Calculated properties

- 5-layer stack of BN in Ab Ca Ac Ca Ac stacking, sites lettered from the bottom, anions in capitals: rev-vdW-DF2 (remark: not checked against measurements) spacing between the facing atomic planes of layers 1 and 2 (from the bottom) 3.268 Å, spacing between the facing atomic planes of layers 2 and 3 (from the bottom) 3.271 Å, spacing between the facing atomic planes of layers 3 and 4 (from the bottom) 3.271 Å, spacing between the facing atomic planes of layers 4 and 5 (from the bottom) 3.284 Å
- 5-layer stack of WSe2 in AbA CaC AcA BaB AbA stacking, sites lettered from the bottom, anions in capitals: r2SCAN+rVV10 spacing between the facing atomic planes of layers 1 and 2 (from the bottom) 3.281 Å, spacing between the facing atomic planes of layers 2 and 3 (from the bottom) 3.259 Å, spacing between the facing atomic planes of layers 3 and 4 (from the bottom) 3.273 Å, spacing between the facing atomic planes of layers 4 and 5 (from the bottom) 3.267 Å
- WS2 (4 ML, layer sequence AbA BcB CbC BcB), sites lettered from the bottom, anions in capitals: optB86b-vdW (remark: not checked against measurements) spacing between the facing atomic planes of layers 1 and 2 (from the bottom) 3.066 Å, spacing between the facing atomic planes of layers 2 and 3 (from the bottom) 3.071 Å, spacing between the facing atomic planes of layers 3 and 4 (from the bottom) 3.074 Å
- 3-layer-thick MoS2 film with an AbA–CaC–AcA stacking pattern, sites lettered from the bottom, anions in capitals: LDA (remark: not checked against measurements) spacing between the facing atomic planes of layers 1 and 2 (from the bottom) 2.895 Å, spacing between the facing atomic planes of layers 2 and 3 (from the bottom) 2.929 Å